First-principles data

ZnTe (P63mc), neutral Zn-on-Te antisite (site 1 of 2), 32-atom cell by DFT-r2SCAN → theoretical maximum gap around the Fermi energy 0.301 eV, theoretical energy gap between occupied and unoccupied states 0.000 eV; vs measured: undoped ZnTe (F-43m): band gap = 2.2 eV (approximate)
tetragonal WMoO₆ (P4cc, No. 103), F-on-O substitution (next to 1 W), on 1 of 24 sublattice sites by AM05 → theoretical maximum gap around the Fermi energy 0.517 eV, theoretical energy gap between occupied and unoccupied states 0.000 eV
cubic CsRbSnI₆ (F4̄3m, No. 216), neutral Rb on the Cs site, simulation box of 36 atoms by HSEsol → theoretical maximum gap around the Fermi energy 2.043 eV, theoretical energy gap between occupied and unoccupied states 0.588 eV
tetragonal Cs₂FI (P4/mbm, No. 127), Te-on-I substitution, on 1 of 8 sublattice sites by DFT-PBEsol → theoretical maximum gap around the Fermi energy 2.038 eV, theoretical energy gap between occupied and unoccupied states 0.555 eV
trigonal Ge₂Sc₂Te₅ (P3̄m1, No. 164), neutral Ge vacancy, simulation box of 36 atoms by rVV10 → theoretical maximum gap around the Fermi energy 0.795 eV, theoretical energy gap between occupied and unoccupied states 0.000 eV
Mg12Zn4Te15I (R3m) by DFT-HSE06 → theoretical maximum gap around the Fermi energy 2.461 eV, highest spin magnetic moment among all atomic sites 0.056 μB
monoclinic SnSiO₄ (P2₁, No. 4), N-on-O substitution (site 3 of 8), on 1 of 16 sublattice sites by DFT-PBEsol → theoretical maximum gap around the Fermi energy 1.136 eV, theoretical energy gap between occupied and unoccupied states 0.811 eV
trigonal magnesium phosphide (P3̄m1, No. 164), neutral O interstitial defect, simulation box of 30 atoms by DFT-r2SCAN → theoretical maximum gap around the Fermi energy 1.691 eV, theoretical energy gap between occupied and unoccupied states 1.691 eV; vs measured: undoped Mg3P2 (Ia-3): band gap = 1.6 eV (approximate value)
monoclinic Sc₃Ga₂AlN₆ (Cm, No. 8), O-on-N substitution (site 4 of 6), on 1 of 18 sublattice sites by DFT (LDA) → theoretical maximum gap around the Fermi energy 2.083 eV, theoretical energy gap between occupied and unoccupied states 0.000 eV
orthorhombic GeSiO₄ (Cmmm, No. 65), Sb-on-Si substitution, on 1 of 4 sublattice sites by DFT-PBE → theoretical maximum gap around the Fermi energy 1.289 eV, theoretical energy gap between occupied and unoccupied states 0.000 eV
tetragonal SiGeC₂ (P4̄m2, No. 115), neutral Ge on the C site (next to 2 Ge and 2 Si), simulation box of 32 atoms by DFT-HSE06 → theoretical maximum gap around the Fermi energy 0.832 eV, theoretical energy gap between occupied and unoccupied states 0.832 eV
tetragonal InGaAl₂Sb₄ (P4̄m2, No. 115), Ge-on-Sb substitution (next to 2 Al and 2 In), doped with 3.12% germanium by r2SCAN+D3(BJ)-ATM → theoretical maximum gap around the Fermi energy 0.671 eV, theoretical energy gap between occupied and unoccupied states 0.000 eV